DFT results

Within DFT (PBEsol), MnCoP4 (P2/m) is found to have a lowest optical phonon frequency at Γ (imaginary shown as negative) of 183.1 cm^-1.

InAl4SbAs4 (Imm2) (+1.5% biaxial strain in the (001) plane, other dimensions held) was studied in DFT (r2SCAN), where its lowest optical phonon frequency at Γ (imaginary shown as negative) equals 55.48 cm^-1.

MoCu3Zn2 (P4/mmm) was studied in DFT (PBEsol), where its lowest optical phonon frequency at Γ (imaginary shown as negative) equals 91.32 cm^-1, its basal-plane ρe-ph at 300 K equals 8.750 μΩ-cm, its phonon contribution to the c-axis resistivity at 300 K equals 17.38 μΩ-cm, its electron-phonon coupling parameter equals 0.487 and its electron mean free path at 300 K equals 9.825 nm.

Al5NP3As (R3m) was studied in DFT (PBEsol), where its lowest optical phonon frequency at Γ (imaginary shown as negative) equals 59.89 cm^-1.

AsIn₄P₃ (Pm3̄m) (-2% uniaxial strain along [110]) was studied in DFT (r2SCAN), where its lowest optical phonon frequency at Γ (imaginary shown as negative) equals 44.09 cm^-1.

BaSrSc2Te6 (Cm) was studied in DFT (PBEsol), where its lowest optical phonon frequency at Γ (imaginary shown as negative) equals 37.14 cm^-1.

AgInTe₂ (I4̄2m) was studied in GAM, where its lowest optical phonon frequency at Γ (imaginary shown as negative) equals 29.85 cm^-1.

Ba2SrCaO4 (P2/m) was studied in DFT (PBEsol), where its lowest optical phonon frequency at Γ (imaginary shown as negative) equals 57.86 cm^-1, its one-third of the trace of the high-frequency dielectric tensor equals 4.178 and its directionally averaged long-wavelength refractive index equals 2.044.

Within SOGGA, Ga₃In₂P₄Sb (R3m) (-0.8% biaxial strain in the (0001) plane) is found to have a lowest optical phonon frequency at Γ (imaginary shown as negative) of 36.27 cm^-1.

AsCdGeP (I2₁2₁2₁) was studied in DFT (r2SCAN), where its lowest optical phonon frequency at Γ (imaginary shown as negative) equals 54.30 cm^-1.

BiLiOSe (P4/nmm) (-0.75% biaxial strain in the (001) plane) was studied in DFT (r2SCAN), where its lowest optical phonon frequency at Γ (imaginary shown as negative) equals 36.89 cm^-1, its one-third of the trace of the high-frequency dielectric tensor equals 7.723 and its directionally averaged long-wavelength refractive index equals 2.779.

Within DFT (PBEsol), Al₃Hf (Pm3̄m) (at 12 GPa) is found to have a lowest optical phonon frequency at Γ (imaginary shown as negative) of 229.7 cm^-1.

Bi₂O₇Sr₂ (Imma) (-2.4% uniaxial strain along [001], other dimensions held) was studied in hybrid DFT (HSE06), where its lowest optical phonon frequency at Γ (imaginary shown as negative) equals 57.61 cm^-1.

Within MACE-MPA-0 (machine-learned potential), MoPdTi₂ (P4/mmm) is found to have a lowest optical phonon frequency at Γ (imaginary shown as negative) of 123.6 cm^-1.

Within PET-OMat-S (machine-learned potential), Ni3Co2Cu (P-3m1) (on the lattice of Ti3Co2Cu) is found to have a lowest optical phonon frequency at Γ (imaginary shown as negative) of 48.68 cm^-1.

In4P3Sb (I-42m) was studied in DFT (r2SCAN), where its lowest optical phonon frequency at Γ (imaginary shown as negative) equals 58.26 cm^-1, its direction-averaged lattice contribution to the thermal conductivity at 300 K equals 19.28 W/m-K, its κph(300 K) perpendicular to the c axis equals 19.77 W/m-K, its phonon thermal conductivity along the c-axis at 300 K equals 18.30 W/m-K and its average lattice thermal conductivity of the isotopically pure crystal at 300 K equals 19.41 W/m-K.

TiNi2Si (Fm-3m) was studied in DFT (PBEsol), where its lowest optical phonon frequency at Γ (imaginary shown as negative) equals 109.7 cm^-1.

ZrNi4Au (F-43m) was studied in hybrid DFT (HSE06), where its lowest optical phonon frequency at Γ (imaginary shown as negative) equals 125.7 cm^-1.

Within DFT (PBEsol), Mg2PN3 (Cmc21) (-1% biaxial strain in the (100) plane) is found to have a lowest optical phonon frequency at Γ (imaginary shown as negative) of 235.6 cm^-1, a one-third of the trace of the high-frequency dielectric tensor of 4.284 and a directionally averaged long-wavelength refractive index of 2.070.

Hf₃N₆Ti₂Zr (P4/mmm) was studied in PET-OMat-S (machine-learned potential), where its lowest optical phonon frequency at Γ (imaginary shown as negative) equals 76.86 cm^-1.

Zr3N2 (R-3m) (on the lattice of Ti3N2) was studied in DFT (PBEsol), where its lowest optical phonon frequency at Γ (imaginary shown as negative) equals 163.8 cm^-1.

AgGeS₂Se (C2/m) (+3% biaxial strain in the (001) plane, other dimensions held) was studied in r²SCAN+D3(BJ), where its lowest optical phonon frequency at Γ (imaginary shown as negative) equals 31.13 cm^-1.

Cu₃Ge₂SiZr₃ (P6̄2m) was studied in hybrid DFT (HSE06), where its lowest optical phonon frequency at Γ (imaginary shown as negative) equals 125.0 cm^-1.

Al₄AsBi₂Sb (P2/m) (at 1 GPa) was studied in DFT (PBEsol), where its lowest optical phonon frequency at Γ (imaginary shown as negative) equals -32.29 cm^-1.